RPBE with the computational hydrogen electrode predicts that a slab of gold on iridium on palladium (111) subjected to +1.1 percent strain has an oxygen reduction overpotential of 0.713 V. RPBE with the computational hydrogen electrode predicts that the Pd3Au overlayer on Ru(0001) with an interlayer of Pt has an oxygen reduction overpotential of 0.456 V.